Computed values

Formula; Symmetry; Case; Theory; Remark; Net moment [μB per atom]
LaCrF6; Fm-3m; (001) surface, 8.4 Å film; HSE; -; 0.4
CuV2F12; P-1, no. 2; -; LDA; -; 0.1
orthorhombic gadolinium fluoride (100) surface; -; slab thickness = 9.8 Å; HSE; -; 1.8
Heusler DyAu2In (110) surface; -; slab thickness = 4.9 Å; GGA-PBEsol; -; 1.1
VPt4S3Se7; Cm, no. 8; nanosheet, 1 layer thick; HSE06+D3(BJ); -; 0.1
Pb2TaRuO6; R-3, no. 148; -; r2SCAN+rVV10; -; 0.1
VCr2 (001) surface; I4/mmm, no. 139; slab thickness = 17.2 Å; LDA; -; 0.3
FePt2; I4/mmm, no. 139; -; MS1; -; 1.2
Ti2Cu3Al (10-10) surface; P6_3/mmc, no. 194; slab thickness = 4.3 Å; HSE; -; 0.6
YIr2O6 (11-20) surface; P-31m, no. 162; slab thickness = 5.2 Å; GGA-PBEsol; not the ground state; 0.1
V2HfMoO8; Cmm2, no. 35; -; r²SCAN; doubtful: the run may have ended in a false, metastable or unconverged electronic or spin state; 0.3
FeRu3CoNi2; Amm2, no. 38; -; r²SCAN; doubtful; 0.5
MnFe3Ni2; C2/m; (001) surface, 5.2 Å film; BLYP+SOC; -; 2.2
PrNiO2; P4/mmm; -; r²SCAN; -; 0.7
Fe5Ni7 (100) surface; C2/m, no. 12; slab thickness = 5.3 Å; WC; -; 1.6
ScVAu4; P4/mmm; (110) surface, 9.7 Å film; r²SCAN; -; 0.4